Simulation summary

r2SCAN meta-GGA predicts that an O atom (bonded to 3 Ga; 3.08 Å from the defect) at an O vacancy (charge 0; the missing O was bonded to 1 In and 2 Ga; nearest metals In at 1.4 Å, Ga at 1.5 Å, Ga at 2.5 Å, In at 3.4 Å and Ga at 3.6 Å) in indium gallium oxide (amorphous, 1 In per 5 Ga) (remark: such values missed their lab check; a learned potential made the glass) has a ¹⁷O QCC (C_Q) of 6.08 MHz and a η_Q of 0.25.